Calculated properties

When the gas-phase dissociative electron attachment e⁻ + Rh(PF3)3 → Rh(PF3)2 + PF3⁻ is calculated with B2GP-PLYP-D3(BJ)//ωB97X-D3(BJ) (remark: not checked against measurements), the 0 K thermochemical threshold energy is 1.79 eV.